Formula, Space group, Functional, Magnitude of the valence-band spin splitting [meV], α (VB spin splitting) [eV Å], Spin-orbit-induced spin splitting in the conduction band [meV], Conduction-band spin-splitting constant α [eV Å]
triclinic Na6GaAs3, P-1, r2SCAN with spin–orbit coupling, 0.00, 0.00, 0.00, 0.00
K3NaZr2O6, C2/m, r2SCAN with spin–orbit coupling, 0.00, 0.00, 0.00, 0.00